1. CuAl$_2$PSe$_2$ in I$\bar{4}$m2: r²SCAN crystallographic density D$_x$ 3.994 g/cm^3, average nearest-neighbor distance 2.389 angstrom, unit cell dimension a 3.899 angstrom, cell length c 16.77 angstrom, average of the 4 shortest interatomic distances from the Al site 2.395 angstrom
2. Ti$_3$Ni in Pm$\bar{3}$n: LDA average volume per atom 14 Å^3/atom